DFT results

1. B6O (R-3m), -1.6% uniaxial strain along [1-100]: DFT (PBEsol) (remark: doubtful) hole mass (harmonic mean over directions) 0.552 m_e
2. HfTiO4 (Pmmm), +6.75% shear strain between [100] and [001]: DFT (PBEsol) hole mass (harmonic mean over directions) 2.396 m_e, energy relative to the unstrained cell 16.55 meV/atom, shear stress 6.887 GPa
3. monoclinic Ge<sub>2</sub>SSe (P2<sub>1</sub>/c): optB88-vdW hole mass (harmonic mean over directions) 0.569 m_e, shear modulus (Hill average) 19.84 GPa, Young's modulus (Hill average) 49.61 GPa, highest zone-centre vibration of the computed cell 276.9 cm⁻¹, energy relative to the Pmn21 order -2.231 meV/atom, Poisson's ratio (Hill average) 0.250
4. monoclinic Ta<sub>3</sub>LuO<sub>9</sub> (P2<sub>1</sub>/m), (100) biaxial strain, ε = -0.75%: DFT (r2SCAN) (remark: doubtful) hole mass (harmonic mean over directions) 1.189 m_e
5. rhombohedral lithium gallium disulfide (R-3m): SCAN hole mass (harmonic mean over directions) 0.579 m_e
6. germanium(II) selenide, 2D sheet: rev-vdW-DF2 hole mass (harmonic mean over directions) 0.205 m_e
7. rhombohedral SnCaSc<sub>2</sub>O<sub>6</sub> (R3): DFT (PBE) (remark: doubtful) hole mass (harmonic mean over directions) 2.983 m_e
8. trigonal Zn<sub>6</sub>HgCdS<sub>8</sub> (P3m1), +6.75% [11-20]/[1-100] shear strain: DFT (PBE) hole mass (harmonic mean over directions) 0.464 m_e
9. AgTlTeO3 (Iba2), +2.25% shear strain between [100] and [010]: DFT (PBE) hole mass (harmonic mean over directions) 4.272 m_e
10. gamma-Si3N4 (Fd-3m), at 8 GPa: revPBE (remark: doubtful) hole mass (harmonic mean over directions) 0.748 m_e
11. hexagonal germanium(IV) selenide (P6<sub>2</sub>22): DFT (r2SCAN) hole mass (harmonic mean over directions) 0.231 m_e
12. Mg2SSe (R3m): optB86b-vdW+U (remark: doubtful) hole mass (harmonic mean over directions) 0.586 m_e
13. trigonal zinc silicon nitride (P3m1): DFT (LDA) hole mass (harmonic mean over directions) 0.792 m_e
14. tetragonal TiCu<sub>2</sub>Cs<sub>2</sub>Se<sub>4</sub> (P4<sub>2</sub>/mcm), under 0.5 GPa pressure: DFT (PBEsol) (remark: doubtful) hole mass (harmonic mean over directions) 1.375 m_e
15. orthorhombic SnHfGe<sub>2</sub>O<sub>8</sub> (Cmm2), (010) biaxial strain, ε = +2.4%: mBJ hole mass (harmonic mean over directions) 2.175 m_e
16. TaSbO5 (Amm2): DFT (PBE) hole mass (harmonic mean over directions) 2.209 m_e